Simulation summary

Task: estimate the r2SCAN result for a Zn atom (bonded to 5 O at 2.00 to 2.20 Å) in amorphous InGaZnO4 (defect-free, quenched sample 3) (remark: such values missed their lab check; a learned potential made the glass).
Answer: ⁶⁷Zn C_Q 10.5 MHz and EFG asymmetry parameter η 0.61